DFT results

[r2SCAN+rVV10, Reuss's bound at 300 K] AgScTe2 (P-3m1): Reuss bulk modulus at 300 K by r2SCAN with dispersion forces = 55.7 GPa
[r2SCAN+rVV10, Reuss's bound at 300 K] ordered In0.2Al0.8P (I-4): Reuss bulk modulus at 300 K by r2SCAN with dispersion forces = 85.8 GPa